At the r2SCAN+rVV10+SOC level, a K atom occupying a Ba lattice site in BaMnAl3 (space group #221) (1 in every 8 substituted) shows a ΔE_sub of 1.42 eV.
At the HSE06 hybrid DFT level, a Sr atom occupying a Ca lattice site in CaSc2Pt3 (space group #123) (1 in every 4 substituted) shows a ΔE_sub of 0.48 eV.
At the optB88-vdW level, a Sb atom occupying a S lattice site in Hf3SSe3Te2 (space group #156) (1 in every 4 substituted) shows a ΔE_sub of 3.04 eV.
At the r2SCAN meta-GGA level, a Mo atom occupying a Zr lattice site (8-fold site) in Zr5Si3N (space group #193) (1 in every 20 substituted) shows a ΔE_sub of 0.29 eV.
According to LAK, an As atom occupying a Te lattice site (site 1 of 2) in InSbTe2 (space group #160) (1 in every 14 substituted) (remark: doubtful: it includes the strain energy of another functional's geometry) has a ΔE_sub of 0.88 eV.
According to r2SCAN meta-GGA, a Cd atom occupying a Ga lattice site in Rh7Ga (space group #225) (1 in every 4 substituted) has a ΔE_sub of 1.50 eV.
At the r2SCAN+rVV10 level, a Sb atom occupying a S lattice site (next to 1 Li) in Li2ThTl2S4 (space group #12) (1 in every 16 substituted) (remark: doubtful: it includes the strain energy of another functional's geometry) shows a ΔE_sub of 3.46 eV.
At the r2SCAN meta-GGA level, a Pb atom occupying a Co lattice site in Ta2Co (space group #140) (1 in every 8 substituted) shows a ΔE_sub of 2.71 eV.
At the r2SCAN meta-GGA level, a Ga atom occupying a Si lattice site (site 4 of 7) in GeSi7C7Sn (space group #156) (1 in every 21 substituted) shows a ΔE_sub of -0.95 eV.
According to DFT (PBEsol), a Hg atom occupying a Ga lattice site in LaCu2Ga3 (space group #191) (1 in every 18 substituted) has a ΔE_sub of 0.52 eV.
According to r2SCAN+SOC, V substituting for Nb (next to 6 Mo, 6 Nb and 2 W) in Nb5W2Mo5 (space group C2/m) (1 in 15) (remark: doubtful: it includes the strain energy of another functional's geometry) has a ΔE_sub of 0.11 eV.
According to HSE06 hybrid DFT, V substituting for Ge in ZrGeO4 (space group I41/a) (1 in 8) (remark: doubtful: it includes the strain energy of another functional's geometry) has a ΔE_sub of -2.47 eV.
At the HSE06+D3(BJ) level, an As atom occupying a S lattice site (site 4 of 4) in Pt5S4Se3Te3 (space group #1) (1 in every 8 substituted) shows a ΔE_sub of 0.27 eV.
At the DFT-LDA level, an In atom occupying a Zr lattice site in WC-type ZrTe (1 in every 18 substituted) (remark: doubtful: it includes the strain energy of another functional's geometry) shows a ΔE_sub of 3.01 eV.
At the PET-OMat-S (machine-learned potential) level, a Fe atom occupying a Nb lattice site in Nb2AlC MAX phase (space group #194) (1 in every 16 substituted) shows a ΔE_sub of 1.53 eV.
According to DFT (PBEsol), a P atom occupying a Se lattice site in Pb4SSe2Te (space group #65) (1 in every 8 substituted) has a ΔE_sub of 1.76 eV.
At the DFT (PBEsol) level, Nb substituting for Sc (next to 2 Hf, 9 Sc and 1 Zr) in Sc8Hf2Zr (space group P-1) (1 in 24) shows a ΔE_sub of 0.42 eV.
According to MACE-MPA-0 (machine-learned potential), a Br atom occupying a Se lattice site in W3Se2Te4 (space group #187) (1 in every 8 substituted) (remark: doubtful: it includes the strain energy of another functional's geometry) has a ΔE_sub of 0.71 eV.
According to DFT (PBEsol), a Pb atom occupying a Ge lattice site in Ti2Ge (space group #139) (1 in every 10 substituted) has a ΔE_sub of 1.99 eV.
According to SOGGA11, a Sn atom occupying a P lattice site (next to 4 Al) in GaAl5N3P3 (space group #156) (1 in every 12 substituted) (remark: doubtful) has a ΔE_sub of 3.01 eV.
According to DFT (PBEsol), a Sc atom occupying a Hf lattice site (15-fold site) in Hf5AlSn2 (space group #15) (1 in every 20 substituted) has a ΔE_sub of -0.12 eV.
According to r2SCAN+rVV10, a Fe atom occupying a Mn lattice site in MnIr3 (space group #139) (1 in every 8 substituted) has a ΔE_sub of 0.72 eV.
At the HSE06 hybrid DFT level, a Hf atom occupying a Sr lattice site (next to 2 Mg and 5 Zn) in Sr4MgZn3 (space group #25) (1 in every 16 substituted) shows a ΔE_sub of 1.52 eV.
At the r2SCAN meta-GGA level, a Sc atom occupying a Ti lattice site in TiRuAl2 (space group #216) (1 in every 16 substituted) shows a ΔE_sub of 0.54 eV.